Task: estimate the LDA result for Ta2Te3 (#12).
Answer: bulk modulus K 47 GPa

Task: estimate the r²SCAN result for AlPt2Ca2 (#15).
Answer: bulk modulus K 84 GPa

Task: estimate the r²SCAN result for NiCoSi4 (#166).
Answer: mean atomic volume 12.7 A^3/atom

Task: estimate the HSE result for Sr4CaCl10 (Immm).
Answer: theoretical direct band gap 6.57 eV, theoretical SOC-corrected band gap 6.52 eV, calculated density 2.95 g/cm3 and decomposition energy (negative if stable) 14 meV per atom